{"formula": "Nb11Al4", "sg": "#10", "xc": "DFT (r2SCAN)", "shear elastic modulus [GPa]": 74, "Young modulus [GPa]": 193}